Calculated properties

Compound & Space group & System & Method & Calculated energy band gap [eV] & observed \\
\hline
HfO2 & P42/nmc & (100) surface, 3.5 Å film & HSE06@PBE & 5.57 & bulk HfO2 (monoclinic, P21/c): band gap 6.0 eV (approximate) \\
SiAs$_2$O$_7$ & P6$_3$/m & - & HSEsol & 5.29 & - \\
Sn2S3Se & Pmc21 & - & LDA & 0.49 & - \\
Ba$_2$SrHf$_3$O$_9$ & Cmmm & - & rSCAN & 4.21 & - \\